Rb2SbF5 (Cmcm, orthorhombic) by r²SCAN with spin–orbit coupling => valence-band spin splitting 0.00 meV, spin-splitting parameter α of the valence band 0.00 eV Å, conduction-electron spin splitting 0.00 meV, CB spin-splitting coefficient α 0.00 eV Å
AuPO4 (I-4, tetragonal) by r²SCAN with spin–orbit coupling => valence-band spin splitting 150 meV, conduction-electron spin splitting 16 meV, CB spin-splitting coefficient α 0.14 eV Å
K3Y2InS6 (C2/m) by r²SCAN with spin–orbit coupling => valence-band spin splitting 0.00 meV, spin-splitting parameter α of the valence band 0.00 eV Å, conduction-electron spin splitting 0.00 meV, CB spin-splitting coefficient α 0.00 eV Å
SrZrN2 (I-42d, tetragonal) by r²SCAN with spin–orbit coupling => valence-band spin splitting 31 meV, conduction-electron spin splitting 0.00 meV
Na6(SO4)2ClF (Fm-3m, cubic) by r²SCAN with spin–orbit coupling => valence-band spin splitting 0.00 meV, spin-splitting parameter α of the valence band 0.00 eV Å, conduction-electron spin splitting 0.00 meV, CB spin-splitting coefficient α 0.00 eV Å
Sr2CaSnH2 (Cmcm, orthorhombic) by r²SCAN with spin–orbit coupling => valence-band spin splitting 0.00 meV, spin-splitting parameter α of the valence band 0.00 eV Å, conduction-electron spin splitting 0.00 meV, CB spin-splitting coefficient α 0.00 eV Å
tunisite (NaCa2Al4(CO3)4(OH)8Cl) by r²SCAN with spin–orbit coupling => valence-band spin splitting 0.00 meV, spin-splitting parameter α of the valence band 0.00 eV Å, conduction-electron spin splitting 0.00 meV, CB spin-splitting coefficient α 0.00 eV Å
Cs4RbCuO2Se (P4/mmm, tetragonal) by r²SCAN with spin–orbit coupling => valence-band spin splitting 0.00 meV, spin-splitting parameter α of the valence band 0.00 eV Å, conduction-electron spin splitting 0.00 meV, CB spin-splitting coefficient α 0.00 eV Å
C18H10F4 (P-1, triclinic) by r²SCAN with spin–orbit coupling => valence-band spin splitting 0.00 meV, spin-splitting parameter α of the valence band 0.00 eV Å, conduction-electron spin splitting 0.00 meV, CB spin-splitting coefficient α 0.00 eV Å
VO2F (P1, triclinic) by r²SCAN with spin–orbit coupling => valence-band spin splitting 0.00 meV, conduction-electron spin splitting 15 meV
C10H18FNO3 (P21) by r²SCAN with spin–orbit coupling => valence-band spin splitting 0.00 meV, conduction-electron spin splitting 0.00 meV
K5AsS4Br2 (Amm2, orthorhombic) by r²SCAN with spin–orbit coupling => valence-band spin splitting 4 meV, conduction-electron spin splitting 0.00 meV
CaAu2SnSe4 (I222) by r²SCAN with spin–orbit coupling => valence-band spin splitting 21 meV, spin-splitting parameter α of the valence band 0.14 eV Å, conduction-electron spin splitting 2 meV, CB spin-splitting coefficient α 0.17 eV Å
Rb3ScAs2 (Ibam) by r²SCAN with spin–orbit coupling => valence-band spin splitting 0.00 meV, spin-splitting parameter α of the valence band 0.00 eV Å, conduction-electron spin splitting 0.00 meV, CB spin-splitting coefficient α 0.00 eV Å
Ca(SH)I (P63mc, hexagonal) by r²SCAN with spin–orbit coupling => valence-band spin splitting 0.00 meV, conduction-electron spin splitting 0.00 meV
C14H14N4O3 (P-1, triclinic) by r²SCAN with spin–orbit coupling => valence-band spin splitting 0.00 meV, spin-splitting parameter α of the valence band 0.00 eV Å, conduction-electron spin splitting 0.00 meV, CB spin-splitting coefficient α 0.00 eV Å
PbCd(BO3)2 (R-3, rhombohedral) by r²SCAN with spin–orbit coupling => valence-band spin splitting 0.00 meV, spin-splitting parameter α of the valence band 0.00 eV Å, conduction-electron spin splitting 0.00 meV, CB spin-splitting coefficient α 0.00 eV Å
C11H9F3RuS (P-1, triclinic) by r²SCAN with spin–orbit coupling => valence-band spin splitting 0.00 meV, spin-splitting parameter α of the valence band 0.00 eV Å, conduction-electron spin splitting 0.00 meV, CB spin-splitting coefficient α 0.00 eV Å
La3YN4 (P2/c, monoclinic) by r²SCAN with spin–orbit coupling => valence-band spin splitting 0.00 meV, spin-splitting parameter α of the valence band 0.00 eV Å, conduction-electron spin splitting 0.00 meV, CB spin-splitting coefficient α 0.00 eV Å
CuCoHfS4 (Imma) by r²SCAN with spin–orbit coupling => valence-band spin splitting 0.00 meV, spin-splitting parameter α of the valence band 0.00 eV Å, conduction-electron spin splitting 0.00 meV, CB spin-splitting coefficient α 0.00 eV Å
CsBe4(BO3)3 (Pnma, orthorhombic) by r²SCAN with spin–orbit coupling => valence-band spin splitting 0.00 meV, spin-splitting parameter α of the valence band 0.00 eV Å, conduction-electron spin splitting 0.00 meV, CB spin-splitting coefficient α 0.00 eV Å
Tl2Pb(TeO3)2 (R-3m, rhombohedral) by r²SCAN with spin–orbit coupling => valence-band spin splitting 0.00 meV, spin-splitting parameter α of the valence band 0.00 eV Å, conduction-electron spin splitting 0.00 meV, CB spin-splitting coefficient α 0.00 eV Å
Cu6Zn3As4S12 (P1, triclinic) by r²SCAN with spin–orbit coupling => valence-band spin splitting 0.00 meV, spin-splitting parameter α of the valence band 0.09 eV Å, conduction-electron spin splitting 0.00 meV, CB spin-splitting coefficient α 0.06 eV Å
Hg2BrF3 (C2/m, monoclinic) by r²SCAN with spin–orbit coupling => valence-band spin splitting 0.00 meV, spin-splitting parameter α of the valence band 0.00 eV Å, conduction-electron spin splitting 0.00 meV, CB spin-splitting coefficient α 0.00 eV Å
C5H4ClNO2 (P21/c, monoclinic) by r²SCAN with spin–orbit coupling => valence-band spin splitting 0.00 meV, spin-splitting parameter α of the valence band 0.00 eV Å, conduction-electron spin splitting 0.00 meV, CB spin-splitting coefficient α 0.00 eV Å
Ag5BiS4 (Pmmn) by r²SCAN with spin–orbit coupling => valence-band spin splitting 0.00 meV, spin-splitting parameter α of the valence band 0.00 eV Å, conduction-electron spin splitting 0.00 meV, CB spin-splitting coefficient α 0.00 eV Å
Na4MgGe2Se6 (C2, monoclinic) by r²SCAN with spin–orbit coupling => valence-band spin splitting 51 meV, conduction-electron spin splitting 7 meV
AgCd2GaS4 (I-42m, tetragonal) by r²SCAN with spin–orbit coupling => valence-band spin splitting 2 meV, spin-splitting parameter α of the valence band 0.05 eV Å, conduction-electron spin splitting 0.00 meV
TlGaSe2 (I4/mcm, tetragonal) by r²SCAN with spin–orbit coupling => valence-band spin splitting 0.00 meV, spin-splitting parameter α of the valence band 0.00 eV Å, conduction-electron spin splitting 0.00 meV, CB spin-splitting coefficient α 0.00 eV Å
NaVOF4 (P21/c, monoclinic) by r²SCAN with spin–orbit coupling => valence-band spin splitting 0.00 meV, spin-splitting parameter α of the valence band 0.00 eV Å, conduction-electron spin splitting 0.00 meV, CB spin-splitting coefficient α 0.00 eV Å
Sr2PtHfO6 (C2/m, monoclinic) by r²SCAN with spin–orbit coupling => valence-band spin splitting 0.00 meV, spin-splitting parameter α of the valence band 0.00 eV Å, conduction-electron spin splitting 0.00 meV, CB spin-splitting coefficient α 0.00 eV Å
C12H28B10Si2 (C2/m, monoclinic) by r²SCAN with spin–orbit coupling => valence-band spin splitting 0.00 meV, spin-splitting parameter α of the valence band 0.00 eV Å, conduction-electron spin splitting 0.00 meV, CB spin-splitting coefficient α 0.00 eV Å